Computed values

With PBE0-D3(BJ)/SMD//B3LYP-D4, we obtain for aqueous Si-Si bond oxidation with H2O2 as the oxidant in the Si(GeH3)2(OH)-SiH3 cluster used to model SiGe (microsolvated by 3 additional H2O, etchant at 1 M, multistep oxidative route, not the lowest identified) (remark: this method missed its lab check) a ΔG‡ at 25 °C (maximum rise in G from the reactants or any prior minimum) of 103.9 kJ/mol.

With r2SCAN+rVV10, we obtain for t-ZrO2:Sm (P42/nmc) with 12.5% Sm on the cation sublattice and 3.12% charge-compensating V_O on the O sublattice (zero pressure, one Zr28Sm4O62 SQS) (remark: the cell is held, and may deform if free) an average dynamical charge of Sm, Born (transverse) of 4.10 e, an average dynamical charge of Zr, Born (transverse) of 5.39 e and an average dynamical charge of O, Born (transverse) of -2.70 e.

With r2SCAN meta-GGA, we obtain for Si at the coincidence interface of Cu(111) with C-terminated 3C-SiC(-1-1-1) (one solute atom per 0.72 nm², matched at 13:9 surface cells, rotated by 13.9°, SiC strained by -1.4% and -1.4%) (remark: not checked against measurements; an idealized interface, with no sites tried inside the SiC; includes a transfer of charge that parted faces wouldn't have) a free-surface segregation energy of a solute from a substitutional site in bulk Cu to the SiC fracture surface (negative if bound) of -1.33 eV.

Calculations on the gas-phase reaction BiH3 + H2O → BiH2(OH) + H2 with PBE0-D3(BJ) (remark: not checked against measurements; the barrier from the reactants' complex may be much higher) yield a single-step enthalpy barrier at 298 K from separated reactants of 146.0 kJ/mol and an activation entropy at 298 K and 1 bar for a single step, relative to separated reactants of -130 J/(mol K).

Calculations on an O atom (bonded to 2 In and 2 Zn; to 2 In and 1 Zn without the defect; 3.93 Å from the defect) at interstitial H (charge +1; as a hydroxyl; nearest metals Zn at 2.3 Å, Zn at 2.3 Å, In at 2.6 Å, In at 2.9 Å and In at 3.0 Å) in amorphous InGaZnO_x (In/Ga/Zn molar ratio 3/1/2) with HSE06 on r2SCAN geometries (remark: such values missed their lab check; a learned potential made the glass) yield an oxygen-17 quadrupolar coupling C_Q of -2.68 MHz.

Calculations on an extra ruthenium atom in fluorosilicate glass (SiOF) with F content of 7% (EF = (E_VBM + E_CBM)/2) with DD-PBE0 on r2SCAN geometries (remark: not checked against measurements; the glass is a bond-switching model) yield a stable charge state q of 1 e.

Calculations on Ir(111) under a methylated silica monolayer that faces it with 2 metal-bound oxygens and 2 hydroxyl groups per Si8O12 cell (simplified model of a low-permittivity dielectric) with rev-vdW-DF2 (remark: not checked against measurements; an idealized interface) yield an energy gained as the hydroxylated monolayer bonds to the metal and releases H2 (positive if favorable) of 0.128 J/m².

With r2SCAN+rVV10, we obtain for the reaction Ru(EtCp)2 → C14H17Ru* + H* (by C-H scission, on the surface's metal atoms; Ru(EtCp)2 = bis(ethylcyclopentadienyl)ruthenium) at a full inhibitor layer of CF3COOH (bound by CF3COOH → C2O2F3* + ½ H2; 5.6 per nm²) on clean TiN(100) surface (slab cell with a surface area of 1.78 nm²) (remark: not checked against measurements; from a constrained structure, not a true saddle) a transition-state energy relative to the separated reactants of 3.51 eV, an activation barrier relative to the adsorbed state of 4.25 eV and an increase in TS energy caused by the inhibitor, relative to the uninhibited surface, each at its best site of 3.19 eV.

Calculations on the decomposition of adsorbed Mo(NH)F3 to adsorbed MoF3 and NH over the Mo/N-terminated (001) surface of β-Mo2N with r2SCAN+rVV10//rev-vdW-DF2 (remark: the same calculation in rev-vdW-DF2 missed its lab check) yield an energy barrier for the surface reaction from the adsorbed initial state of 1.71 eV.

With r2SCAN+rVV10, we obtain for one Pd atom on a perfect InSe monolayer without a substrate (remark: not checked against measurements; a trap on the path costs more to leave) a permeation barrier across the sheet, referenced to the landing site of 0.30 eV.

Calculations on an isolated neutral Hg–Tl atom pair (lowest state found, E_int/Vnn, with Vnn the nuclear repulsion energy) with scalar-relativistic r2SCAN (remark: not checked against measurements) yield an interatomic screening function at 0.45 Å separation of 0.0404, an interatomic screening function at 0.5 Å separation of 0.0313, an interatomic screening function at 0.6 Å separation of 0.0199, an interatomic screening function at 0.7 Å separation of 0.0132, an interatomic screening function at 0.8 Å separation of 0.00898 and an interatomic screening function at 0.9 Å separation of 0.00621.

With PBEsol + Landauer transport, we obtain for the rock-salt TaC(001) / fcc Ir(111) junction (listed from the bottom up, matched at 10:15 surface cells, strained by up to 1.9%, each crystal's close-packed rows turned from the last one's by 4°) (remark: the same calculation in r2SCAN missed its lab check on sharp joins of pure metals; an idealized interface) a specific resistance of 1.56 fΩ m², an average electron reflection probability R from the lower TaC side of 54.8 %, a ⟨R⟩ for electrons impinging from the top Ir lead of 77.5 % and a G/A (Landauer) of 0.4244 ×10¹⁵ S/m².

Calculations on the aqueous-phase reaction in which HO2⁻ oxidizes the Ge-Ge bond of the germanium model cluster Ge(GeH3)F2-GeH3 (3 additional explicit water molecules, 1 M etchant, stepwise oxidation) with ωB97M-V/SMD//B3LYP-D4 (remark: this method missed its lab check; no saddle was found, so a constrained structure stands in for it) yield a ΔE‡_el (separated reactants → TS1, Ge-O bond formation) of -35.7 kJ/mol.

With ωB97M-V/SMD//B3LYP-D4, we obtain for the first transition state in the aqueous cleavage of the Ga-As bond of Ga(OH)2(H2O)-AsH2 (a cluster model of GaAs) by acid hydrolysis with H3O⁺ (6 further explicit waters, etchant at 1 mol/L, hydrolysis; at this point: 3 H transfers) a Wiberg index of the scissile Ga–As bond to the leaving group of 0.85, an IAO-derived charge of the gallium center of 1.15 e and a partial charge on the leaving arsenic from intrinsic atomic orbital analysis of 0.15 e.

With DLPNO-CCSD(T)/CBS//B3LYP-D4 plus ωB97M-V/SMD solvation, we obtain for the Si-Si bond-breaking attack of OH⁻(aq) on the SiF3-SiH3 cluster model of silicon (3 extra explicit H2O, [etchant] = 1 M, associative pathway) (remark: this method missed its lab check; no saddle was found, so a constrained structure stands in for it) a G_rel of the 1st TS (forming Si–O bond, 25 °C, zero at separated reactants) of 45.8 kJ/mol.

Calculations on an O atom (bonded to 4 In at 2.06 to 2.47 Å) in amorphous InGaZnO_x (In/Ga/Zn molar ratio 4/1/1) (defect-free, melt-quenched sample 1) with r2SCAN with semicore states (remark: such values missed their lab check; a learned potential made the glass) yield an oxygen-17 quadrupolar coupling C_Q of 3.55 MHz.

With transition-state theory with Eckart tunneling on r2SCAN-D4//ωB97X-D3(BJ), we obtain for the RuCl3 + HCl abstraction channel of the gas-phase H + RuCl4 reaction (remark: not checked against measurements; in ωB97M-V at 300 °C it's limited by collisions, so only an upper bound; a ground state's spin is unsure; needs a change of spin, so may be far slower; a far lower saddle may exist; overstated, as the saddle lies below the reactants) a base-10 logarithm of the bimolecular rate constant in cm³/(molecule·s) at 100 °C for the quartet pathway in the high-pressure limit of -8.7, a base-10 logarithm of the bimolecular rate constant in cm³/(molecule·s) at 200 °C for the quartet pathway in the high-pressure limit of -8.6, a base-10 logarithm of the bimolecular rate constant in cm³/(molecule·s) at 300 °C for the quartet pathway in the high-pressure limit of -8.6 and a base-10 logarithm of the bimolecular rate constant in cm³/(molecule·s) at 400 °C for the quartet pathway in the high-pressure limit of -8.5.

Calculations on an In atom (bonded to 6 O; 3.16 Å from the defect) at an O vacancy holding two H (charge 0; as two H on metals; the missing O was bonded to 3 In; nearest metals In at 2.0 Å, In at 2.2 Å, In at 2.5 Å, Zn at 2.6 Å and In at 3.6 Å) in amorphous InGaZnO_x (In/Ga/Zn molar ratio 3/1/1) with HSE06 on r2SCAN geometries (remark: such values missed their lab check, which had only other elements; a learned potential made the glass) yield a ¹¹⁵In quadrupolar coupling constant C_Q of 73 MHz.

With LDA on r2SCAN+rVV10 geometries, we obtain for a free-standing (111) film of 2 cation layers cut from polar orthorhombic (Pca21) ZrO2 (polar axis c, with 1 × (OH⁻ added on the positive face and H⁺ added on the negative face) per 46 Å² cell) (remark: not checked against measurements; sensitive to the arrangement of H) a ΔE_vac (P+ surface minus P− surface) of 0.31 eV.

With r2SCAN meta-GGA, we obtain for an O atom (bonded to 1 Ga and 2 Zn; 3.89 Å from the defect) at an O vacancy holding two H (charge +2; as one H on metal and a hydroxyl; the missing O was bonded to 2 In and 1 Ga; nearest metals Ga at 1.9 Å, In at 2.0 Å, In at 2.3 Å, Ga at 3.3 Å and Zn at 3.6 Å) in amorphous InGaZnO4 (cooled at 3 K/ps) (remark: not checked against measurements; a learned potential made the glass; without the cell's charged background, about 0.2 eV higher per unit of positive charge; with the core hole its sign may differ) an O 1s binding energy shift without final-state effects, relative to the O average in the defect-free film of -0.04 eV and an O 1s binding energy shift in the initial-state approximation, relative to the same atom without the defect of 0.08 eV.

Calculations on a rutile TiO2 supercell (8 formula units) with 1 Er and 1 Ta substituting for Ti atoms (lowest-energy config. found, stress = 0, SG Cm) with r2SCAN+rVV10 (remark: not checked against measurements) yield an avg. bond distance for Ti of 1.946 Å, a minimum Ti bond distance d_min of 1.828 Å, an effective CN of Ti atoms of 5.5, a max. Ti displacement from ideal site of 0.25 Å, an avg. bond distance for Er of 2.172 Å and a minimum Er bond distance d_min of 2.143 Å.

Calculations on an As dangling bond (backed by one Al, one Ga and one In) near the interface of Al2O3 on As-terminated In0.5Ga0.5As(001) (1.1 Å into the In0.5Ga0.5As from interface 1, the upper As-terminated (001) face of In0.5Ga0.5As against Al2O3, total charge +1, reaction: As-H + H on an anion → bare As + H2) with r2SCAN + harmonic transition-state theory (remark: one path at one site in one model; the bonds that change differ from those named; only H's modes are counted; no tunnelling; not checked against measurements) yield a forward H/D kinetic isotope effect at 125 °C of 3.0, a forward H/D kinetic isotope effect at 400 °C of 2.0, a reverse H/D kinetic isotope effect at 125 °C of 2.7 and a reverse H/D kinetic isotope effect at 400 °C of 2.3.

With PBEsol + Boltzmann transport with electron-phonon scattering, we obtain for hexagonal close-packed sodium a phonon-limited electrical resistivity along a at 295 K of 3.40 μΩ·cm, an electrical resistivity due to phonon scattering at 295 K, current along c of 3.41 μΩ·cm, a phonon-limited electrical resistivity at 295 K from the direction-averaged conductivity of 3.40 μΩ·cm and a carrier mean free path of the electrons at 295 K, as the ρλ product over the electron-phonon resistivity of 41.0 nm.

With DFT-LDA, we obtain for a NaCl-type MgO–BeO superlattice with (110) orientation (alternating 2 and 1 cation planes, zero stress) (remark: not checked against measurements) an E − [0.667 E(rs-MgO) + 0.333 E(wz-BeO)] of 325.0 meV per formula unit.

With r2SCAN meta-GGA, we obtain for an In atom (neighbours O at 2.10, 2.15, 2.16, 2.21, 2.24 and 2.28 Å; nearest metal Ga at 2.99 Å; 3.65 Å from the defect) at an O vacancy (charge +1; the missing O was bonded to 1 In, 1 Ga and 1 Zn; nearest metals Zn at 2.1 Å, In at 2.4 Å, Ga at 2.4 Å, Ga at 2.6 Å and Zn at 3.2 Å) in amorphous InGaZnO_x (In/Ga/Zn molar ratio 3/2/1) (remark: not checked against measurements; a learned potential made the glass; this method's Ga and In couplings were 30 to 70% too small in two measured radicals; the isotropic part lacks core polarization; this form is never the stable one in HSE06) an isotropic hyperfine parameter a for In-115 of 48.9 MHz, a ¹¹⁵In A-tensor principal value (smallest by absolute value) of 47.8 MHz, an A_mid(¹¹⁵In) (hyperfine principal value of intermediate magnitude) of 48.2 MHz and a largest-magnitude eigenvalue of the In-115 hyperfine matrix of 50.7 MHz.

With CCSD(T)//ωB97X-D3(BJ), we obtain for gaseous Hf(NH2) (name: amidohafnium) (remark: not checked against measurements) a first vertical ionization energy of 6.40 eV and an adiabatic ionisation energy of 6.32 eV.

With ωB97M-V//ωB97X-D3(BJ), we obtain for gaseous ZnCl(hfac) (name: chloro(hexafluoroacetylacetonato)zinc) (remark: not checked against measurements) a first vertical ionization energy of 10.49 eV, an adiabatic ionisation energy of 10.00 eV, a vertical electron affinity EA_v of 1.70 eV, an AEA of 2.24 eV and a VDE (anion) of 2.70 eV.

With optB88-vdW//rev-vdW-DF2, we obtain for cyclo-SiSiSi adsorbed on Rh(211) (remark: the same calculation in rev-vdW-DF2 missed its lab check; an adsorbate's atoms are at most weakly bonded to each other; some starts fell apart, so it may be short-lived) an energy of formation from SiH4(g) and H2(g) of -3.00 eV.

With r2SCAN meta-GGA, we obtain for interstitial H in amorphous In-Ga-Zn oxide (In:Ga:Zn = 1:3:2) (charge -1, as a hydroxyl whose O is bonded to Ga at 2.05 Å, Zn at 2.09 Å, Zn at 2.30 Å, with the next O 2.21 Å from H) (remark: a learned potential made the glass; this method's wavenumbers just missed their lab check) a harmonic ν(O-H) of 3630 cm⁻¹, a d_O-H of 0.971 Å and a q_Bader(H) of 0.57 e.

With r2SCAN+rVV10, we obtain for the band of the bend of OH bonded to Si (mixed with the Si-O stretch of OH bonded to Si; motion of the slab's own bonds; the 2nd highest in wavenumber of 4 such; one mode per cell) at the reacting site before the step O-H* + Hf(NEtMe)4 → O-Hf(NEtMe)3* + HNEtMe on amorphous SiO2 with 4.1 OH per nm² (1.5 nm² cell) (remark: one small patch, and a learned potential made the glass) a contribution of the assigned motion to the band of 43 %.

With transition-state theory on r2SCAN+rVV10, we obtain for the reaction [C2H5S]* + MoO2Cl2 → Cl* + [C2H5S]MoO2Cl at a full inhibitor layer of ethanethiol (bound by EtSH + OH* → C2H5S* + H2O; 4.5 per nm²), less one molecule per cell, on non-crystalline Al2O3 with 7.2 surface OH groups per square nanometer (surface cell area 1.11 nm², p = 10 Pa) (remark: not checked against measurements; one patch of a glass that a learned potential made; the slab has a lower form; with estimated vibrations) a log10 A (s⁻¹), reaction from the adsorbed state, 400 °C of 12.5 and a log10(k/s⁻¹) from the adsorbed state at 400 °C of 7.1.

With PBEsol on r2SCAN geometries, we obtain for Si on Pt's site at the top of the slip by 1/6[11-2] on (111) in platinum (Pt) [Fm-3m] (remark: not checked against measurements) an E_seg at the site nearest the fault plane, negative for binding of 0.090 eV.